Simulation summary

Calculations on neutral antisite Ta on the Nb sublattice (next to 4 Nb and 4 Ta) in TaNb2 intermetallic in Cmmm (Ta-rich environment, 24 atoms per supercell) with r2SCAN+SOC (remark: doubtful: it includes the strain energy of another functional's geometry) yield an E_f of -0.03 eV.
With hybrid DFT (HSE06), we obtain for neutral antisite Sc on the Zn sublattice (site 2 of 3) in Sc3Pd2Zn7 intermetallic in C2/m (vs. pure elements, 36 atoms/cell) (remark: doubtful: it includes the strain energy of another functional's geometry) an E_f of 0.46 eV.